Crystal, System, Functional, Remark, "Ge 3d5/2 core-level binding energy (CLBE, from the surface's pre-adsorption vacuum level, aligned to one measured peak) [eV]", Binding energy offset of the germanium 3d5/2 photoemission peak from the substrate's own peak [eV]
"bare Ge(100), with buckled dimers (p(2×2))", "surface Ge atom (bonded to 3 Ge, and to Hf of the adsorbate; 0.3 Å below the adsorbate-free surface's top heavy atom) beside the adsorbed product of the step Hf(NMe2)4 → Hf(NMe2)3* + NMe2*, coverage 0.78 per nm²", HSE06 ΔSCF on r2SCAN+rVV10 geometries, "its lab check passed, but had no case like this; a 3p hole stands in for the 3d one; the product may have lower forms", 33.51, -0.31